DFT results

Compound; Symmetry; Case; Theory; Remark; Result
CoPt2; I4/mmm; (110) surface, 3.8 Å film; DFT-HSE06; -; "density of states within about 0.2 eV of the Fermi level 0.387 states/eV per atom; spin polarisation near the Fermi level -25.47 %; largest spin moment on one atom 2.574 μB"
kesterite-type copper zinc tin selenide; -; Ga(Sn), 1 in 4; DFT-PBEsol; -; substitution energy -0.52 eV
RbMg₄Sb₃; R3̄m; Rbᵢ[0], 32-atom cell; DFT (LDA); doubtful; "net spin moment of the cell 0.316 μB; largest spin moment on one atom 0.012 μB"
NbRu₃Ni₂Al₄ (0 1 0); Amm2; 4.2 Å film; SevenNet-0 (machine-learned potential); -; surface energy 1.68 J/m2